According to RPBE on rescaled rev-vdW-DF2 geometries, inward diffusion of N at the Ru(10-10) surface (1.4 N atoms/nm², from its most stable site on the surface to that up to 2.15 Å deep) has an overall energy barrier without zero-point correction of 1.69 eV.
At the ωB97X-D3(BJ) level, gaseous BH2OCH(CH2N(CH3)2)(CH3) shows a permanent dipole moment of 5.29 D.